crystal & symmetry & method & result \\
\hline
C10H12N2O4Zn & No. 13 & r2SCAN+rVV10 & hole effective mass mh* at 12° to the [10−1] axis 3.8 m_0; hole effective mass along b 17 m_0; hole effective mass mh* at 32° from the (100) normal 21 m_0 \\
Pd4BiAs & No. 11 & DFT (r2SCAN) & volume 17.4 Å3/atom \\
C18H17N3S2 & P21 & r2SCAN+rVV10 & E_hull 206 meV/atom; atomisation energy per atom 4.97 eV per atom; theoretical density 1.43 g/cc \\
C32H28Br2CuN4 & No. 2 & r2SCAN+rVV10 & ⟨q_Bader⟩(N) -1.32 e; ⟨q_Bader⟩(H) 0.06 e; ⟨q_Bader⟩(Cu) 0.95 e; ⟨q_Bader⟩(C) 0.12 e; ⟨q_Bader⟩(Br) -0.58 e \\
Cu3(AsO4)2 & No. 2 & r2SCAN shifted to the HSE06 gap & direct absorption onset at α = 1 μm⁻¹ 4.00 eV; computed energy difference ΔE (absorption onset minus band gap) 0.04 eV; direct absorption onset at α = 10 μm⁻¹ 4.07 eV; direct optical absorption coefficient α at λ = 589 nm 0.00 per μm; photovoltaic efficiency limit of a 0.5 μm film from direct optical transitions 0.0 % \\
TiRhZn2 & Pmmn & DFT (r2SCAN) & C44 73.3 GPa; C55 55.4 GPa; C66 63.7 GPa \\
CaYCuTe2S & No. 63 & DFT (r2SCAN) & C44 25.2 GPa; C55 24.8 GPa; C66 36.4 GPa \\
RbPtPaTe3 & No. 63 & r2SCAN+rVV10 shifted to the HSE06 gap & refractive index n along [100] at λ = 589 nm 3.46; refractive index n along [010] at λ = 589 nm 2.73; index of refraction for c-polarized light (589 nm) 3.02 \\
Ba2U3S9 & No. 15 & r2SCAN+rVV10 & mean Bader basin volume V_Bader of Ba 26.6 Å3; mean Bader basin volume V_Bader of U 18.8 Å3; mean Bader basin volume V_Bader of S 30.7 Å3 \\
CaPd5Sn3 & No. 63 & DFT (r2SCAN) & interband imaginary permittivity ε″ at 3 eV 7.8; interband imaginary permittivity ε″ at 5 eV 4.9 \\
CuTeSCl & P21/c & r2SCAN+rVV10 & volume 23.9 Å3/atom \\
AuSnGeAs & No. 160 & r2SCAN+rVV10 & tin electric field gradient (Vzz) 3.79 ×10²¹ V/m²; Sn quadrupolar asymmetry parameter ηQ 0.00; germanium electric field gradient (Vzz) -10.5 ×10²¹ V/m²; Ge quadrupolar asymmetry parameter ηQ 0.00; absolute value of eQV_zz/h at the germanium nucleus 49.7 MHz; highest-frequency Ge NQR line 8.29 MHz \\
LiBa2CuH6 & No. 225 & DFT (r2SCAN) & E_hull 38 meV/atom; atomisation energy per atom 2.85 eV per atom; theoretical density 4.68 g/cc \\
BaSrY4Cu2O10 & No. 26 & r2SCAN+U & barium electric field gradient (Vzz) 12.8 ×10²¹ V/m²; Ba quadrupolar asymmetry parameter ηQ 0.04; absolute value of eQV_zz/h at the barium nucleus 72.9 MHz; highest-frequency Ba NQR line 36.5 MHz; strontium electric field gradient (Vzz) 6.61 ×10²¹ V/m²; Sr quadrupolar asymmetry parameter ηQ 0.61 \\
Ac3Ni2GaO9 & No. 164 & r2SCAN+U & shortest Ga–O bond length 1.96 Å; shortest Ni–O bond length 1.96 Å; shortest Ac–O bond length 2.76 Å \\
Cs5PS4Cl2 & Amm2 & r2SCAN+rVV10 & ⟨q_Bader⟩(Cs) 0.83 e; ⟨q_Bader⟩(P) 1.59 e; ⟨q_Bader⟩(S) -1.01 e; ⟨q_Bader⟩(Cl) -0.85 e \\
RbLi2InCl6 & No. 148 & r2SCAN+rVV10 & mean Bader basin volume V_Bader of Rb 28.1 Å3; mean Bader basin volume V_Bader of Li 3.6 Å3; mean Bader basin volume V_Bader of In 13.4 Å3; mean Bader basin volume V_Bader of Cl 31.6 Å3 \\
Zr4CoGa12 & No. 229 & DFT (r2SCAN) & real part of the dielectric function at 633 nm -2.1; imaginary permittivity ε″ at 633 nm 20 \\
SrIn(BF4)F2 & No. 1 & r2SCAN+rVV10 & C44 4.1 GPa; C55 7.3 GPa; C66 10.2 GPa; C14 0.9 GPa; C15 -0.1 GPa; C16 -0.4 GPa \\
La6Sb2As3Te & No. 12 & r2SCAN+rVV10 & bulk modulus B0 66 GPa \\
ZrTi2Fe9 & No. 166 & DFT (r2SCAN) & zirconium electric field gradient (Vzz) 7.57 ×10²¹ V/m²; Zr quadrupolar asymmetry parameter ηQ 0.00; absolute value of eQV_zz/h at the zirconium nucleus 32.2 MHz; highest-frequency Zr NQR line 9.67 MHz; titanium electric field gradient (Vzz) 0.27 ×10²¹ V/m²; Ti quadrupolar asymmetry parameter ηQ 0.00 \\
HfAgSi & No. 187 & DFT (r2SCAN) & C11 214 GPa; C12 149 GPa; C13 101 GPa; C33 186 GPa; C44 85.8 GPa \\
BaMgAu4Zn2 & No. 166 & DFT (r2SCAN) & absorption cross section per unit volume of a small sphere in water from 400 to 700 nm 17 μm²/μm³; absorption cross section per unit volume of a small sphere in water from 700 to 1350 nm 2.8 μm²/μm³ \\
Pd5AlSn & No. 123 & DFT (r2SCAN) & real part of the dielectric function at 633 nm -12; imaginary permittivity ε″ at 633 nm 27 \\